Simulation summary

[PBE] hexagonal CaCo6Ge3Si3 [P-6m2, No. 187], at 3 GPa: theoretical Eg = 0.00 eV
[PBE] rhombohedral Ca2LaIrO6 [R-3, No. 148]: formation energy from the elements = -2.30 eV per atom
[PBEsol] TiMo3Co8 [P-4m2], +2% biaxial strain in the (001) plane: (001) out-of-plane strain = -1.756 %
[PBE] trigonal CrCdSTe [P3m1, No. 156], +0.5% uniaxial strain along [1-100]: mean density of states in a window of roughly ±0.2 eV centred on EF = 0.489 states/eV per atom, mean magnitude of the group velocity on the Fermi surface = 3.643 10⁵ m/s, spin polarisation near the Fermi level = 11.93 %, maximum local spin moment = 3.789 Bohr magnetons
[HSE06@PBE] rhombohedral PbB2GeO6 [R-3, No. 148]: theoretical smallest valence-to-conduction band gap at the same k-point = 5.814 eV
[rVV10] L12 Cu3Ag (remark: doubtful: it includes the strain energy of another functional's geometry): formation energy from the elements = 0.11 eV per atom
[PBEsol] tetragonal InGaSe2 [P4/mmm, No. 123]: formation energy from the elements = -0.44 eV per atom
[PBE] orthorhombic Fe3Pt2Ni3 [Pmmm, No. 47], +4.5% shear strain between [100] and [010]: mean density of states in a window of roughly ±0.2 eV centred on EF = 0.713 states/eV per atom, spin polarisation near the Fermi level = -50.08 %, maximum local spin moment = 2.933 Bohr magnetons, E(ε) − E(0) = 10.17 meV atom⁻¹, σ_shear = 5.657 GPa